Computed values

| crystal | space group | case | method | remark | result |
|---|---|---|---|---|---|
| aqueous Cd(OH)(H$_2$O)$_2$-TeH + HF reaction (Cd–Te cleavage, CdTe cluster model) | - | 1 M etchant, 3 more waters treated explicitly, bond from the metal to the incoming group forms first | PBE0-D3(BJ)/SMD//B3LYP-D4 | this method missed its lab check; the metal has fewer neighbors than in many solids, so may react far more easily than its film; the metal may hold too few waters; ωB97M-V's barriers on metals are below measured ones | activation free energy at 25 °C (largest rise from the reactants or any earlier minimum) 75.6 kJ/mol; log10 of the Eyring rate constant per bond (s⁻¹) at 25 °C and 1 M etchant -0.4 |
| Sn_2/β-Si$_3$N$_4$(10-10) with surface NH$_2$ and NH densities of 4.5 and 4.5 nm⁻², respectively | - | most stable cluster geometry obtained, surface reaction not included | rev-vdW-DF2 | the same calculation in r2SCAN+rVV10 missed its lab check; may include a change of the surface itself; the program warned about an electronic state | binding energy per atom relative to free atoms (positive = bound) 2.10 eV |
| α-cristobalite SiO$_2$(101) surface with 4.9 single silanol groups per nm² | - | C atom (in CH3O3Zn; bonded to 3 H and O) of the adsorbed product of the step O-ZnMe* + O3 → O-Zn(OOOMe)* (earlier: ZnMe2 binds at O-H and loses Me as CH4), at a coverage of 0.61/nm² | HSE06 ΔSCF on r²SCAN+rVV10 geometries | its lab check passed, but had no case like this; the product may have lower forms | E$_B$(C 1s) (adsorbate-free surface E$_{vac}$ = 0, calibrated to one experimental line) 292.55 eV |
| Mo_W in free-standing monolayer Janus 2H-WSSe | - | - | HSE06 | such values missed their lab check | acceptor ionization energy (0/−) 2.51 eV; (0/−) charge transition level below the CBM -0.27 eV; (0/-1) charge transition level relative to the vacuum level -3.31 eV |
| ordered GeSe$_{0.25}$S$_{0.75}$ | P-1, No. 2 | Si interstitial, ordered alloy, chemical potentials referenced to the elemental phases | r²SCAN+rVV10 with HSE06 band edges | a lower state may be missing; not checked against measurements | defect formation energy E^f for a mid-gap Fermi level 2.05 eV; favored charge state for the Fermi level at the gap center -2 e |
| O vacancy near the interface of HfO$_2$/SiO$_2$ on Si(001) | - | 1.7 Å into the amorphous SiO2 from interface 3, the second interface of SiO2 with HfO2, at a site bonded to 2 Si, Fermi level at the VBM of Si, against O2 molecules | r²SCAN | one site in one model; not converged with the cell's size; not checked against measurements | defect formation energy in charge state +2 6.54 eV |
| T-phase (P42/nmc) HfO$_2$ (101) film with 5 layers of metal ions and vacuum on both sides | - | both surfaces with 4 × (2 F in place of one O) per 45 Å² cell each, indexed to a 3.6 Å × 3.6 Å × 5.2 Å cell | r²SCAN+rVV10 | not checked against measurements; the bare film is only metastable; it may have no barrier to the lower form; only metastable | energy of the exchange reaction between the bare film and HF, evolving H$_2$O, per O replaced by 2 F (negative if exothermic) -1.782 eV; ionization potential change ΔI compared with the bare slab (bulk valence band top to vacuum level, both faces averaged) 0.60 eV |
| the fourth intermediate in the aqueous cleavage of the Si-N bond of Si(NH2)F2-NHSiH3 (a cluster model of silicon nitride) by H3PO4 with H3O⁺ | - | 3 further explicit waters, etchant at 1 mol/L, its parts already together, associative path; at this point: adduct | B3LYP-D4/C-PCM | - | interatomic distance r(Si-N) for the bond to the departing group 1.945 Å |
| gaseous ScCl2(NiPr2) | - | name: dichloro(diisopropylamido)scandium | PBE0-D3(BJ)//ωB97X-D3(BJ) | not checked against measurements | vertical ionization energy 8.05 eV; ionization energy (adiabatic) 7.60 eV; electron affinity at the fixed neutral geometry 0.23 eV; adiabatic electron affinity EA_ad 0.96 eV; anion VDE 1.35 eV |
| amorphous In-Ga-Zn oxide (In:Ga:Zn = 1:2:1) | - | O atom (bonded to 2 In and 1 Ga; 3.80 Å from the defect) at an O vacancy with one H 3.9 Å away (charge -1; as H on metal; the missing O was bonded to 1 In, 2 Ga and 1 Zn; the metals nearest to the vacant site are Ga at 1.8 Å, In at 2.0 Å, In at 2.2 Å, Zn at 2.5 Å and In at 3.2 Å) | HSE06 on r²SCAN geometries | such values missed their lab check; a learned potential made the glass; the structure isn't a minimum in HSE06; metals trap two of the electrons, and in HSE06 such forms are almost never as stable as charge +1 | nuclear quadrupole coupling constant C_Q of ¹⁷O 4.41 MHz |
| a shorted capacitor of monoclinic (P21/c) ZrO2 (001) between O-ended IrO2(100) electrodes | - | 8 cation planes thick, clamped to the polar phase's lattice, twofold axis a along the polar phase's long axis, rutile IrO2 strained to fit the film, single domain | r²SCAN+rVV10 | not checked against measurements | second in-plane principal strain ε$_2$ of the electrode lattice-matched to the film (tension positive) -4.2 %; electrode ε$_1$ (higher principal value, matched to film, tensile +) -2.5 % |
| the gas-phase oxidative addition Ru(C6H6) + HBr → RuH(C6H6)Br | - | - | collision theory for hard spheres 5 Å across | not checked against measurements; no saddle was found, and the real rate may be far lower; needs a change of spin, so may be far slower; may be far slower at low pressure | decadic logarithm of an upper limit on the high-pressure rate constant k$_∞$ (cm³ molecule⁻¹ s⁻¹) on the triplet potential energy surface at 100 °C -9.5; decadic logarithm of an upper limit on the high-pressure rate constant k$_∞$ (cm³ molecule⁻¹ s⁻¹) on the triplet potential energy surface at 200 °C -9.5; decadic logarithm of an upper limit on the high-pressure rate constant k$_∞$ (cm³ molecule⁻¹ s⁻¹) on the triplet potential energy surface at 300 °C -9.4; decadic logarithm of an upper limit on the high-pressure rate constant k$_∞$ (cm³ molecule⁻¹ s⁻¹) on the triplet potential energy surface at 400 °C -9.4 |